Calculations on carbon interstitial at the coincident-site interface joining RuAl(110) to the O-terminated α-quartz-type SiO2(0001) face (1 solute per 1.26 nm², 10:6 surface unit cell match, twist angle 0°, SiO2 strain 1.1% and -1%) with r2SCAN meta-GGA (remark: not checked against measurements; an idealized interface, with no sites tried inside the SiO2; the partner has distorted; may not be fully relaxed; the host has moments that may be an artifact; the interface was relaxed in a higher electronic state) yield a segregation energy at the most stable site, relative to an interstitial site in bulk RuAl (negative = favourable) of -0.74 eV.